We ran RPBE//rev-vdW-DF2 on SiH<sub>2</sub>I on Ni/Si-terminated NiSi(111) with 0.6 iPr-dad nm⁻² preadsorbed (1.54 nm² cell, iPr-dad: 1,4-diisopropyl-1,4-diazabutadiene) (remark: the same calculation in rev-vdW-DF2 missed its lab check on clean surfaces) and found that its formation energy (against SiH4(g), HI(g) and H2(g)) is -1.16 eV. We ran rev-vdW-DF2 on the TiSi(210) slab with one Rh atom substituted at the Ti site 3.1 Å below its Si/Ti-terminated surface (axes b < c < a) and found that its height of Rh above the clean surface's top atoms is -3.08 Å, its displacement of Rh from the lattice site is 0.16 Å, its distance from Rh to the nearest Si is 2.47 Å, its distance from Rh to the nearest Ti is 2.98 Å, its Bader charge of Rh is -0.69 e and its largest displacement of a host atom is 0.13 Å. When N<sub>C</sub>–N<sub>C</sub> in diamond (carbon) (charge +1, spin 1/2, about D3d symmetry, nucleus: C with 4 C at 1.53 to 1.54 Å, 2.92 Å from the atom with the most spin, mean of 6 alike) is calculated with r²SCAN on HSE06 geometries, the net spin on the atom (in its Voronoi cell) is 0.000 electrons. We ran r²SCAN+rVV10 on HfO<sub>2</sub> (polar orthorhombic Pca2₁) doped with Ca on 6.25% of the cation sublattice and charge-balanced by vacancies on 3.12% of O sites (in-plane lattice fixed to the polar phase's (111) plane at -2% biaxial strain, most stable orientation of this phase, one Hf<sub>30</sub>Ca<sub>2</sub>O<sub>62</sub> special quasirandom structure) (remark: not checked against measurements) and found that its shortest edge of the pseudocubic cell is 4.986 Å, its middle edge of the pseudocubic cell is 5.057 Å and its longest edge of the pseudocubic cell is 5.197 Å.